Computed values

According to SCAN, SrAuGa3 [I4mm] has a density of states N(E) averaged over approximately EF ± 0.2 eV of 0.331 states/eV per atom. According to DFT-PBEsol, AuCu3-type LaSn3 (remark: doubtful) has a density of states N(E) averaged over approximately EF ± 0.2 eV of 0.591 states/eV per atom. At the DFT-HSE06 level, TiHfAu [P-3m1] shows a density of states N(E) averaged over approximately EF ± 0.2 eV of 0.667 states/eV per atom. At the DFT-r2SCAN level, MoAs2 [C2/m] ([001] axis strained uniaxially by +4.5%) shows a density of states N(E) averaged over approximately EF ± 0.2 eV of 0.254 states/eV per atom, an elastic strain energy of 22.48 meV per atom and an applied uniaxial stress (σ > 0 for tension) of 9.639 GPa. According to OFR2, Zr3In [P6_3/mmc] has a density of states N(E) averaged over approximately EF ± 0.2 eV of 0.938 states/eV per atom. According to DFT (LDA), La2PdZn [Amm2] has a density of states N(E) averaged over approximately EF ± 0.2 eV of 1.079 states/eV per atom and a mean Fermi speed of 2.381 10⁵ m/s. At the PBEsol+SOC level, CoNi2Ga3 [P4/mmm] shows a density of states N(E) averaged over approximately EF ± 0.2 eV of 0.551 states/eV per atom. According to DFT-HSE06, AgPbF6 [P-1] (with the lattice vectors of AgSnF6) has a density of states N(E) averaged over approximately EF ± 0.2 eV of 0.366 states/eV per atom. According to MS2, TiMo2Ru [F-43m] (9 GPa) (remark: doubtful) has a density of states N(E) averaged over approximately EF ± 0.2 eV of 0.484 states/eV per atom. According to SCAN+rVV10, AgCu [Pm-3m] (with the lattice vectors of PdCu) has a density of states N(E) averaged over approximately EF ± 0.2 eV of 0.256 states/eV per atom and a mean Fermi speed of 13.68 10⁵ m/s. According to DFT-HSE06, LuNi2Si2 [I4/mmm] (-2% uniaxial strain along [100]) has a density of states N(E) averaged over approximately EF ± 0.2 eV of 0.425 states/eV per atom, an elastic strain energy of 3.424 meV per atom and an applied uniaxial stress (σ > 0 for tension) of -3.759 GPa. At the optB88-vdW level, Ga5N2P2As [R3m] shows a density of states N(E) averaged over approximately EF ± 0.2 eV of 0.058 states/eV per atom. At the MS0 level, BaSrMg4 [F-43m] shows a density of states N(E) averaged over approximately EF ± 0.2 eV of 0.859 states/eV per atom. At the rev-vdW-DF2 level, rutile IrO2 ((110) biaxial strain, ε∥ = -3.6%, ε⊥ = 0) shows a density of states N(E) averaged over approximately EF ± 0.2 eV of 0.434 states/eV per atom. According to DFT-r2SCAN, Mn2GeSe4 [Cmmm] (with the lattice vectors of Mn2SnSe4) has a density of states N(E) averaged over approximately EF ± 0.2 eV of 0.169 states/eV per atom and a maximum local spin moment of 4.448 μB. According to OFR2, ErCu4Zn [F-43m] (with the lattice vectors of ScCu4Zn) has a density of states N(E) averaged over approximately EF ± 0.2 eV of 0.807 states/eV per atom, a degree of spin polarisation around EF of -41.60 % and a maximum local spin moment of 2.685 μB. At the HISS level, LiCu6Ge [P-6m2] (with the lattice vectors of PdCu6Ge) shows a density of states N(E) averaged over approximately EF ± 0.2 eV of 0.210 states/eV per atom. According to TPSS, Zr2CuB2 [Cmmm] (with the lattice vectors of Ti2CuB2) has a density of states N(E) averaged over approximately EF ± 0.2 eV of 0.439 states/eV per atom. According to DFT-r2SCAN, Cu2GeTe3 [Imm2] (-0.75% uniaxial strain along [001]) has a density of states N(E) averaged over approximately EF ± 0.2 eV of 0.158 states/eV per atom, an elastic strain energy of 0.212 meV per atom and an applied uniaxial stress (σ > 0 for tension) of -0.300 GPa. At the HSE12s+SOC level, ZrNiAgAl [P-3m1] shows a density of states N(E) averaged over approximately EF ± 0.2 eV of 0.424 states/eV per atom. According to LDA (VWN), cubic perovskite BaNbO3 [Pm-3m] has a density of states N(E) averaged over approximately EF ± 0.2 eV of 0.250 states/eV per atom. According to DFT-HSE06, Ca2InNi2 [Immm] has a density of states N(E) averaged over approximately EF ± 0.2 eV of 0.466 states/eV per atom. According to rev-vdW-DF2, TaNb2S2Se4 [P3m1] (with the lattice vectors of TaPt2S2Se4) has a density of states N(E) averaged over approximately EF ± 0.2 eV of 0.781 states/eV per atom. According to DFT-r2SCAN, NiZnGe [P4/nmm] has a density of states N(E) averaged over approximately EF ± 0.2 eV of 0.519 states/eV per atom, a directionally averaged bare plasma frequency of 6.161 eV, an ωp (basal plane) of 6.195 eV, a Drude plasma frequency for light polarized along c of 6.092 eV, a ρ × λ (directional average) of 8.604 10⁻¹⁶ Ω m² and a (ρλ)_ab of 8.177 10⁻¹⁶ Ω m². According to MS0, V3Mo2Ru [P4/mmm] has a density of states N(E) averaged over approximately EF ± 0.2 eV of 0.638 states/eV per atom. According to DFT-r2SCAN, Au4Li [I4/mmm] (on the lattice of Au4Cu) has a density of states N(E) averaged over approximately EF ± 0.2 eV of 0.284 states/eV per atom, a directionally averaged bare plasma frequency of 8.111 eV, an ωp (basal plane) of 8.360 eV, a Drude plasma frequency for light polarized along c of 7.589 eV, a ρ × λ (directional average) of 9.559 10⁻¹⁶ Ω m² and a (ρλ)_ab of 8.976 10⁻¹⁶ Ω m². At the DFT-PBEsol level, CuZnBi [F-43m] (with the lattice vectors of CuSnBi) shows a density of states N(E) averaged over approximately EF ± 0.2 eV of 0.418 states/eV per atom and a mean Fermi speed of 9.206 10⁵ m/s. According to DFT-r2SCAN, Ir3In2Al [P4/mmm] ((001) plane strained biaxially by +1.2%) has a density of states N(E) averaged over approximately EF ± 0.2 eV of 0.307 states/eV per atom, an elastic strain energy of 3.509 meV per atom and an average in-plane stress (tensile positive) of 3.090 GPa. According to DFT-r2SCAN, Ca2La4Sn2PN [I4/mmm] has a density of states N(E) averaged over approximately EF ± 0.2 eV of 0.553 states/eV per atom. At the DFT-HSE06 level, Zr2Nb2CO3 [Cmmm] shows a density of states N(E) averaged over approximately EF ± 0.2 eV of 0.298 states/eV per atom. At the OFR2 level, Ta3Ti2N5 [P-6m2] shows a density of states N(E) averaged over approximately EF ± 0.2 eV of 0.300 states/eV per atom, a degree of spin polarisation around EF of -18.84 % and a maximum local spin moment of 0.588 μB. At the optB88-vdW level, BaZn2PtAu [I4mm] shows a density of states N(E) averaged over approximately EF ± 0.2 eV of 0.420 states/eV per atom.